A15 AlMo3 (No. 223) was studied in AM05, where its density of states within about 0.2 eV of the Fermi level equals 0.420 states/eV per atom.
Within r2SCAN, B2 InY is found to have a density of states within about 0.2 eV of the Fermi level of 0.432 states/eV per atom and a mean Fermi velocity of 4.625 10⁵ m/s.
Within PET-OMat-S (machine-learned potential), C (No. 227) is found to have a mean lattice thermal conductivity at 300 K of 2163 W/(m K) and a mean lattice thermal conductivity at 300 K with a single isotope of each element of 3047 W/(m K). When C (Fd-3m) is measured, the thermal conductivity is 2000 W/(m K) (diamond).
Within PBEsol, Al3PAs2 (P3m1) (+2% biaxial strain in the (10-10) plane, other dimensions held) is found to have a mean distance to the nearest neighbour of 2.440 Å, a shortest distance from Al to its first shell of neighbours of 2.411 Å and a longest distance from Al to its first shell of neighbours of 2.501 Å.